sulphotsumoite (Bi3Te2S): calculated and measured properties

Density
- calculated, r2SCAN+rVV10: 7.82 g/cm³
- calculated, vdW-DF-cx: 8.06 g/cm³
- calculated, PBE+D3(BJ): 8.089 g/cm³
- calculated, r2SCAN: 7.52 g/cm³
- calculated, rev-vdW-DF2: 7.83 g/cm³
- experiment: 8.03 g/cm³ (sulphotsumoite, from X-ray cell)

Lattice constant a
- calculated, r2SCAN+rVV10: 4.324 Å
- calculated, r2SCAN+D3(BJ): 4.322 Å
- calculated, rVV10: 4.416 Å
- calculated, PBE+D3(BJ): 4.318 Å
- experiment: 4.316 Å (sulphotsumoite)

Lattice constant c
- calculated, PBE+D3(BJ): 23.2 Å
- calculated, rVV10: 23.68 Å
- calculated, r2SCAN+rVV10: 23.75 Å
- calculated, r2SCAN+D3(BJ): 23.85 Å
- experiment: 23.43 Å (sulphotsumoite)